DFT results

bare, unpassivated (111) Cu2O, Al atom (in C4H10AlO; bonded to O and C, and to 2 O of the surface) of reacted AlMe2(OiPr) (split into C4H10AlO (on Cu and O) and CH3 (on O)), surface coverage 0.81 nm⁻² by r2SCAN+rVV10 (remark: another termination may be more stable; the surface is metastable, as it has a lower form; includes a rearrangement of the slab; other products may be lower) -> bonded Al–O distance 1.74 Å, bonded Al–C distance 1.95 Å, shortest Al–O_surf bond distance 1.81 Å, distance from Al to the farthest surface O atom bonded to it 1.82 Å, height z (z = 0 at the top heavy atom of the adsorbate-free surface) 1.3 Å
cubic Sc2O3 (space group Ia-3), Al on Sc's site, charge +1, C1 symmetry by PBEsol at r2SCAN's lattice -> minimum Al-O bond distance at the defect site 1.856 Å
chlorinated α-Al2O3(0001), with 5.1 terminal Cl and 5.1 bridging OH per nm², Al atom (in C4H10AlO; bonded to O and C, and to 3 O of the surface) of the adsorbed product of the step O-H* + AlMe2(OiPr) → O-AlMe(OiPr)* + CH4, surface coverage 0.73 nm⁻² by r2SCAN+rVV10 (remark: the product may have lower forms) -> bonded Al–O distance 1.85 Å, bonded Al–C distance 1.94 Å, shortest Al–O_surf bond distance 1.89 Å, distance from Al to the farthest surface O atom bonded to it 2.20 Å, height z (z = 0 at the top heavy atom of the adsorbate-free surface) -1.3 Å